Calculated properties

[r2SCAN on r2SCAN+rVV10 geometries] pristine rhodium (111) substrate, surface Rh atom (bonded to 9 Rh, and to F of the adsorbate; level with the adsorbate-free surface's top heavy atom; one of 6 alike) beside reacted XeF2 (split into Xe (on Rh) and 2 × F (on Rh)), areal coverage of 1.01 per square nanometer (remark: other products may be lower): ground-state Bader charge of Rh = 0.12 e, Bader charge on Rh in the core-hole state, including the charge of the hole = -0.01 e, range (max − min) of Rh 3d5/2 shifts over like atoms in the initial-state approximation = 0.09 eV